Computed values

compound	system	theory	remark	result
zinc-blende aluminum arsenide	F_{i} defect, q = -1, defect density 1×10²⁰ cm⁻³, without phonon-carrier scattering	r²SCAN + T-matrix and Boltzmann transport	this method missed its lab check on dopants that give free carriers; the defect's scattering is probably a little low	k_L (T = 200 K) 63.3 W/(m K); k_L (T = 400 K) 35.7 W/(m K); k_L (T = 600 K) 25.3 W/(m K)
amorphous In-Ga oxide (In:Ga = 1:2)	In atom (bonded to 5 O; to 6 O without the defect; 3.64 Å from the defect) at an O vacancy (charge 0; the missing O was bonded to 1 In and 2 Ga; nearest metals Ga at 1.7 Å, In at 1.8 Å, Ga at 2.4 Å, Ga at 3.4 Å and Ga at 3.4 Å)	r2SCAN	such values missed their lab check, which had only other elements; a learned potential made the glass; it may ionize in a larger cell	¹¹⁵In C_Q 231 MHz; EFG asymmetry parameter η 0.77
cubic boron nitride	Si_{B}–C_{B} pair, charge +1, spin 1/2, about Cs symmetry, nucleus: B with 4 N at 1.54 to 1.57 Å, 2.32 Å from the atom with the most spin	HSE06	this charge is never the stable one; in a test radical the isotropic part was over 25% off the all-electron value	smallest-magnitude principal value of the ¹¹B hyperfine tensor 15.7 MHz; boron-11 HFC principal value (second largest in magnitude) 17.5 MHz; largest-magnitude principal value of A(¹¹B) 20.8 MHz; part of the ¹¹B hyperfine constant a_iso due to core-electron spin polarization -0.53 MHz
CuI(110)	reaction Cu(py)2* + I* → Cu vacancy + CuI(py)2(g) (py = pyridine) at a top Cu atom (originally bonded to 3 I), 1.52 nm² cell	HSE06-D3(BJ)//r²SCAN+rVV10	not checked against measurements; a state may be metastable; crowded by its periodic images; includes a rearrangement of the surface; the vacancy's form may be peculiar to r2SCAN+rVV10	E_des of the etch product 3.64 eV